We ran r2SCAN meta-GGA on Ga2Hf6Mn (P-62m) and found that its density of electronic states at εF is 0.77 per eV per atom.
We ran r2SCAN meta-GGA on Ir2ZnZr (P4/mmm) and found that its density of electronic states at εF is 0.40 per eV per atom.
When AsMg2Ru2 (P4/mbm) is calculated with r2SCAN meta-GGA, the density of electronic states at εF is 0.28 per eV per atom.
We ran r2SCAN meta-GGA on GaLa4Pt (P21/m) and found that its density of electronic states at εF is 0.95 per eV per atom.
We ran r2SCAN meta-GGA on ordered Hf0.8Ti0.2Zn (P4/mmm) and found that its density of electronic states at εF is 0.24 per eV per atom.
We ran r2SCAN meta-GGA on CuGa2Pd8 (Immm) and found that its density of electronic states at εF is 0.54 per eV per atom.
We ran r2SCAN meta-GGA on Co5Rh (Cmmm) and found that its density of electronic states at εF is 0.76 per eV per atom.
We ran r2SCAN meta-GGA on C7Mo2Sc5 (Cmmm) and found that its density of electronic states at εF is 0.20 per eV per atom.
We ran r2SCAN meta-GGA on TiAl2Ge (I4/mmm) and found that its density of electronic states at εF is 0.44 per eV per atom.
We ran r2SCAN meta-GGA on BaZn2Ga6 (P4/mmm) and found that its density of electronic states at εF is 0.30 per eV per atom.
When Y11Co4Al9 (Cmmm) is calculated with r2SCAN meta-GGA, the density of electronic states at εF is 0.50 per eV per atom.
We ran r2SCAN meta-GGA on Bi4NiPd2 (C2/m) and found that its density of electronic states at εF is 0.47 per eV per atom.